Calculated properties

Calculations on the (100) surface of Li6BiTaO8 [P2] with r2SCAN meta-GGA yield a surface energy γ of 0.82 J m-2.
With r2SCAN meta-GGA, we obtain for a (120) slab of MgS [P4, no. 75] a surface energy γ of 0.49 J m-2.
Calculations on a (001) slab of CsNbTeO$_{6}$ [Ima2, no. 46] with r2SCAN meta-GGA yield a surface energy γ of 0.93 J m-2.
Calculations on the (001) surface of Na7Be8MnSiO4(AsO4)7 [C2] with r2SCAN meta-GGA (remark: perhaps lowered by a distortion) yield a surface energy γ of 1.10 J m-2.
With r2SCAN meta-GGA, we obtain for a (10$\bar{1}$7) slab of CsKSn$_{2}$O$_{3}$ [R$\bar{3}$m, no. 166] a surface energy γ of 0.34 J m-2.
With r2SCAN+rVV10, we obtain for a (013) slab of K$_{2}$CuVSe$_{4}$ [Fddd, no. 70] a surface energy γ of 0.30 J m-2.
With r2SCAN meta-GGA, we obtain for a (110) slab of Ca$_{2}$RhH$_{6}$ [Fm$\bar{3}$m, no. 225] a surface energy γ of 0.66 J m-2.
With r2SCAN meta-GGA, we obtain for a (110) slab of PaV$_{2}$Si$_{2}$C [I4/mmm, no. 139] a surface energy γ of 1.53 J m-2.